* InGaZnO4 in a low-density amorphous state at 5.53 g/cm³, Ga atom (bonded to 4 O; 3.90 Å from the defect) at an O vacancy holding one H (charge -1; as H on metal; the missing O was bonded to 2 In and 1 Zn; nearest metals Zn at 1.7 Å, In at 1.7 Å, In at 2.3 Å, Zn at 3.2 Å and In at 3.3 Å): r²SCAN (remark: such values missed their lab check; a learned potential made the glass; metals trap two of the electrons, and in HSE06 such forms are almost never as stable as charge +1) ⁷¹Ga quadrupolar coupling constant C_Q -14.4 MHz, quadrupole asymmetry parameter η 0.76